At the GW (G0W0 from PBEsol) level, CaMg2Bi2 (space group P-3m1) (+1% uniaxial strain along [1-100], other dimensions held) shows a calculated band-gap energy of 0.95 eV.

At the PBE+D3(BJ) level, HfSn₃Se₈ (space group P-4m2, No. 115) shows an atomic volume of 26.0 Å³/atom.